| Compound | Symmetry | System | Theory | Separation between the lead atom and each of its 3 nearest oxygen atoms [Å] | Radial force constant kr between Pb and each of its 3 nearest O neighbours [eV/Å²] | 4th shortest Pb–O interatomic distance [Å] | Spring constant along the line from lead to the 4th closest oxygen atom [eV/Å²] | Distance from Pb to each of its 5th through 6th closest O neighbors [Å] | Bond-stretching force constant k between Pb and its 5th through 6th closest O atoms [eV/Å²] |
|---|---|---|---|---|---|---|---|---|---|
| β-Ga2O3 | C2/m | Pb on Ga's site, octahedral Ga site, charge +1 | DFT-HSE06 | 2.09 | 10.9 | 2.15 | 7.7 | 2.19 | 5.9 |